DFT (PBEsol) predicts that the neutral point defect Vac<sub>N</sub> (next to 3 Nb and 3 Ta) in VNbTaN<sub>3</sub> (space group P3m1, trigonal) (24-atom cell, from the pure elements) has a defect formation energy of 4.75 eV.

MACE-MPA-0 (machine-learned potential) predicts that a neutral O vacancy (next to 2 Mg and 2 Zn) in MgZn3O4 (space group Pmm2) (32-atom cell, from the pure elements) has a defect formation energy of 5.32 eV.

rev-vdW-DF2 gives the neutral point defect V<sub>Ga</sub> in ordered In<sub>0.5</sub>Ga<sub>0.5</sub>Se (space group P-3m1, trigonal) (32-atom cell, from the pure elements) a defect formation energy of 2.24 eV.

SevenNet-0 (machine-learned potential) gives the neutral point defect V<sub>O</sub> (site 3 of 6) in Zn<sub>2</sub>Cd<sub>3</sub>MgO<sub>6</sub> (space group P3m1, trigonal) (36-atom cell, from the pure elements) a defect formation energy of 2.61 eV.

DFT (r2SCAN) predicts that the neutral point defect V<sub>Ti</sub> (11-fold site) in NiPdTi<sub>2</sub>Si<sub>4</sub> (space group Pm, monoclinic) (32-atom cell, from the pure elements) (remark: doubtful: it includes the strain energy of another functional's geometry) has a defect formation energy of 2.39 eV.

DFT (PBEsol) predicts that the neutral point defect N<sub>i</sub> in GeSi<sub>2</sub>N<sub>4</sub> (space group P2<sub>1</sub>/m, monoclinic) (28-atom cell, from the pure elements) has a defect formation energy of 4.80 eV.

PET-OMat-S (machine-learned potential) predicts that the neutral point defect Cu<sub>i</sub> in ordered Hf<sub>0.25</sub>Zr<sub>0.25</sub>Ti<sub>0.5</sub>O<sub>2</sub> (space group P2, monoclinic) (36-atom cell, from the pure elements) has a defect formation energy of 2.05 eV.

PBE+D3(BJ) gives the neutral point defect Ga<sub>P</sub> (site 2 of 6) in AlGa<sub>5</sub>P<sub>6</sub> (space group P3m1, trigonal) (36-atom cell, from the pure elements) (remark: doubtful: it includes the strain energy of another functional's geometry) a defect formation energy of 2.43 eV.

DFT (PBEsol) predicts that the neutral point defect V<sub>Ti</sub> in PtTiSi (space group Pnma, orthorhombic) (24-atom cell, from the pure elements) (remark: doubtful: it includes the strain energy of another functional's geometry) has a defect formation energy of 3.56 eV.

rVV10 predicts that a neutral O vacancy (site 3 of 5) in K2TaNbO6 (space group Amm2) (30-atom cell, from the pure elements) (remark: doubtful: it includes the strain energy of another functional's geometry) has a defect formation energy of 6.03 eV.

DFT (LDA) predicts that a neutral S vacancy (next to 1 Cu and 3 Ga) in CuGaS2 (space group Pmn21) (32-atom cell, from the pure elements) (remark: doubtful: it includes the strain energy of another functional's geometry) has a defect formation energy of 3.11 eV.

DFT (LDA) predicts that the neutral point defect Ag<sub>i</sub> in L11 silver antimony telluride (28-atom cell, from the pure elements) (remark: doubtful: it includes the strain energy of another functional's geometry) has a defect formation energy of 1.08 eV.

PBE+D3(BJ) predicts that a neutral W vacancy (site 1 of 2) in TaW2MoSe8 (space group Pmm2) (24-atom cell, from the pure elements) has a defect formation energy of 3.54 eV.

optB88-vdW gives a neutral Mo-on-W antisite in WMoTe4 (space group P-6m2) (under -1.5% of biaxial strain in the (0001) plane, 24-atom cell, from the pure elements) (remark: doubtful: it includes the strain energy of another functional's geometry) a defect formation energy of -0.64 eV.

DFT (PBEsol) predicts that the neutral point defect B<sub>i</sub> in hcp copper (36-atom cell, from the pure elements) (remark: doubtful) has a defect formation energy of 1.68 eV.

DFT (PBEsol) gives the neutral point defect V<sub>Ni</sub> (next to 2 As, 2 Ni and 4 P) in ordered NiP<sub>0.5</sub>As<sub>0.5</sub> (space group C2/m, monoclinic) (32-atom cell, from the pure elements) a defect formation energy of 1.03 eV.

MACE-MPA-0 (machine-learned potential) gives the neutral point defect V<sub>Te</sub> (site 8 of 8) in Ge<sub>2</sub>BiSb<sub>3</sub>Te<sub>8</sub> (space group Pm, monoclinic) (28-atom cell, from the pure elements) (remark: doubtful: it includes the strain energy of another functional's geometry) a defect formation energy of 1.31 eV.

MACE-MPA-0 (machine-learned potential) gives a neutral Si vacancy (next to 2 Ge and 2 Si) in GeSi2 (space group C2/m) (36-atom cell, Ge-rich) a defect formation energy of 2.32 eV.

DFT (r2SCAN) predicts that a neutral Ga vacancy (next to 3 As and 1 P) in Ga2Al3P4As (space group Cm) (30-atom cell, from the pure elements) (remark: doubtful: it includes the strain energy of another functional's geometry) has a defect formation energy of 3.90 eV.

DFT (PBEsol) predicts that the neutral point defect V<sub>O</sub> in monoclinic sodium hydroxide (24-atom cell, from the pure elements) has a defect formation energy of 3.63 eV.

PET-OMat-S (machine-learned potential) gives the neutral point defect V<sub>Mo</sub> in GaMoAs (space group Fmm2, orthorhombic) (under +0.8% of biaxial strain in the (110) plane, 27-atom cell, from the pure elements) a defect formation energy of 1.83 eV.

vdW-DF-cx predicts that the neutral point defect V<sub>S</sub> (site 6 of 6) in WNbS<sub>3</sub>Se (space group P1, triclinic) (24-atom cell, from the pure elements) (remark: doubtful: it includes the strain energy of another functional's geometry) has a defect formation energy of 3.60 eV.

DFT (r2SCAN) predicts that the neutral point defect La<sub>Li</sub> in In<sub>6</sub>LaLi (space group P4/mmm, tetragonal) (32-atom cell, from the pure elements) has a defect formation energy of -1.29 eV.

DFT (LDA) gives the neutral point defect V<sub>Ta</sub> in sulvanite-type copper tantalum selenide (32-atom cell, from the pure elements) (remark: doubtful: it includes the strain energy of another functional's geometry) a defect formation energy of 5.42 eV.

DFT (r2SCAN) predicts that the neutral point defect Sb<sub>Al</sub> in zinc-blende aluminum antimonide (54-atom cell, Sb-rich) (remark: doubtful: it includes the strain energy of another functional's geometry) has a defect formation energy of 1.59 eV.

r²SCAN+rVV10 predicts that the neutral point defect Vac<sub>O</sub> (next to 1 Nb and 2 V) in VNbO<sub>5</sub> (space group Cm, monoclinic) (28-atom cell, from the pure elements) has a defect formation energy of 2.51 eV.

DFT (LDA) gives the neutral point defect Ge<sub>i</sub> in ordered Si<sub>0.5</sub>Ge<sub>0.5</sub> (space group Iba2, orthorhombic) (32-atom cell, Si-rich) (remark: doubtful: it includes the strain energy of another functional's geometry) a defect formation energy of 2.23 eV.

r²SCAN+rVV10 gives the neutral point defect Pt<sub>S</sub> in Pt<sub>3</sub>S<sub>2</sub>Se<sub>4</sub> (space group C2/m, monoclinic) (27-atom cell, from the pure elements) a defect formation energy of 1.25 eV.

DFT (PBEsol) gives the neutral point defect Pd<sub>Zn</sub> in Al<sub>4</sub>ZnPd (space group R-3m, rhombohedral) (24-atom cell, from the pure elements) a defect formation energy of -1.98 eV.

DFT (PBEsol) gives the neutral point defect In<sub>i</sub> in GaInO<sub>3</sub> (space group R-3, rhombohedral) (40-atom cell, from the pure elements) a defect formation energy of 5.87 eV.

DFT (r2SCAN) predicts that a neutral S-on-Se antisite in Zn2SSe (space group P-4m2) (32-atom cell, from the pure elements) has a defect formation energy of -0.31 eV.

DFT (r2SCAN) gives the neutral point defect V<sub>Sr</sub> in cubic Laves phase Al<sub>2</sub>Sr (48-atom cell, Sr-rich) (remark: doubtful) a defect formation energy of 1.86 eV.